Computed values

## (10-10)-oriented La<sub>3</sub>TaSe<sub>3</sub>S<sub>4</sub> surface [P6<sub>3</sub>]
r2SCAN results
surface energy: 0.40 J/m^2

## columbite-type nickel metavanadate
r2SCAN+U results
remark: the magnetic order is undecided
maximum on-site magnetic moment: 1.67 Bohr magnetons
saturation magnetization: 0.26 T
energy change from FM to the most stable non-FM ordering: 0.0 meV per magnetic atom